Simulation summary

When orthorhombic AlLiTe2 (space group Pmc2_1) is calculated with r²SCAN+D4, the density is 4.05 g/cm^3. We ran r2SCAN on cubic HgNiSr4 (space group F-43m) and found that its density is 4.85 g/cm^3, its energy above the convex hull of competing phases is 142 meV/atom, its atomisation energy per atom is 2.13 eV/atom and its DOS at EF is 0.76 per eV per atom. When hexagonal CaCu4Ni (space group P-6m2) is calculated with r2SCAN, the density is 6.81 g/cm^3, the energy above the convex hull of competing phases is -7 meV/atom, the atomisation energy per atom is 3.83 eV/atom and the DOS at EF is 0.34 per eV per atom. We ran r²SCAN+rVV10 on Rb2TlInF6 (space group I4/m) and found that its density is 5.23 g/cm^3, its energy above the convex hull of competing phases is 6 meV/atom and its atomisation energy per atom is 3.97 eV/atom. When rhombohedral Be3Na2O4 (space group R32) is calculated with r2SCAN, the density is 2.75 g/cm^3, the energy above the convex hull of competing phases is 54 meV/atom and the atomisation energy per atom is 5.19 eV/atom. Measurements on GaO6SbSr2 (I4/m) find a density of 6.22 g/cm³ (tetragonal). When tetragonal double perovskite GaO6SbSr2 is calculated with r2SCAN, the density is 6.30 g/cm^3, the energy above the convex hull of competing phases is -13 meV/atom and the atomisation energy per atom is 5.07 eV/atom. When cubic H6K2Pt (space group Fm-3m) is calculated with r²SCAN+rVV10, the density is 3.58 g/cm^3, the energy above the convex hull of competing phases is -108 meV/atom and the atomisation energy per atom is 2.92 eV/atom. When Nb3S4 (space group P63/m) is calculated with r2SCAN, the density is 4.95 g/cm^3, the energy above the convex hull of competing phases is -21 meV/atom, the atomisation energy per atom is 5.75 eV/atom and the DOS at EF is 0.48 per eV per atom. When monoclinic BBe3F16K4Li3 (space group Cc) is calculated with r²SCAN+rVV10, the density is 2.16 g/cm^3, the energy above the convex hull of competing phases is 26 meV/atom and the atomisation energy per atom is 4.82 eV/atom. In experiments on CsH (Fm-3m), the cohesive energy is 82.7 kcal/mol (298 K). In experiments on CsH (rock salt, Fm-3m), the density is 3.42 g/cm³ (direct determination). When CsCl-type CsH (space group Pm-3m) is calculated with r2SCAN, the density is 4.01 g/cm^3, the energy above the convex hull of competing phases is 15 meV/atom and the atomisation energy per atom is 1.75 eV/atom. We ran r2SCAN on monoclinic CuF2 (space group P2_1/c) and found that its density is 4.86 g/cm^3, its energy above the convex hull of competing phases is 18 meV/atom and its atomisation energy per atom is 3.70 eV/atom. In experiments on SbI3 (R-3), the density is 4.92 g/cm³ (290 K). When rhombohedral SbI3 (space group R-3) is calculated with r²SCAN+D4, the density is 4.94 g/cm^3 and the energy above the convex hull of competing phases is -119 meV/atom. When orthorhombic NiP3Si4 (space group Pmm2) is calculated with r2SCAN, the density is 3.06 g/cm^3, the energy above the convex hull of competing phases is 51 meV/atom, the atomisation energy per atom is 4.40 eV/atom and the DOS at EF is 0.21 per eV per atom. We ran r²SCAN+rVV10 on rhombohedral GeLiSbTe3 (space group R3m) and found that its density is 5.51 g/cm^3, its energy above the convex hull of competing phases is 59 meV/atom and its atomisation energy per atom is 2.98 eV/atom. We ran r²SCAN+rVV10 on La2Pt2I (space group P63/mmc) and found that its density is 8.93 g/cm^3, its energy above the convex hull of competing phases is 160 meV/atom, its atomisation energy per atom is 5.63 eV/atom and its DOS at EF is 1.18 per eV per atom. When trigonal Ag3P2Rb2 (space group P-3m1) is calculated with r2SCAN, the density is 4.33 g/cm^3, the energy above the convex hull of competing phases is 64 meV/atom and the atomisation energy per atom is 2.69 eV/atom. We ran r²SCAN+rVV10 on orthorhombic AgGeLaS4 (space group Ama2) and found that its density is 4.66 g/cm^3, its energy above the convex hull of competing phases is 8 meV/atom and its atomisation energy per atom is 4.55 eV/atom. When ZrMoTc2 (space group Fm-3m) is calculated with r2SCAN, the density is 9.86 g/cm^3, the energy above the convex hull of competing phases is 7 meV/atom, the atomisation energy per atom is 6.22 eV/atom and the DOS at EF is 0.38 per eV per atom. When tetragonal AlAuSe4Si (space group I-4) is calculated with r2SCAN, the density is 5.40 g/cm^3 and the atomisation energy per atom is 3.66 eV/atom. When rhombohedral Ca2O6SbSc (space group R3) is calculated with r2SCAN, the density is 4.60 g/cm^3, the energy above the convex hull of competing phases is 24 meV/atom and the atomisation energy per atom is 5.72 eV/atom. When Li4AgCl5 (space group C2/m) is calculated with r²SCAN+rVV10, the density is 2.97 g/cm^3, the energy above the convex hull of competing phases is 19 meV/atom and the atomisation energy per atom is 3.44 eV/atom. When monoclinic CdMgP2Zn (space group P2/m) is calculated with r2SCAN, the density is 4.61 g/cm^3, the energy above the convex hull of competing phases is 57 meV/atom and the atomisation energy per atom is 2.58 eV/atom. We ran r2SCAN on orthorhombic BBe2CuS4 (space group Pmc2_1) and found that its density is 3.21 g/cm^3, its energy above the convex hull of competing phases is 3 meV/atom and its atomisation energy per atom is 4.52 eV/atom. We ran r2SCAN on LaV3O9 (space group P21/m) and found that its density is 4.19 g/cm^3, its energy above the convex hull of competing phases is 14 meV/atom and its atomisation energy per atom is 6.18 eV/atom.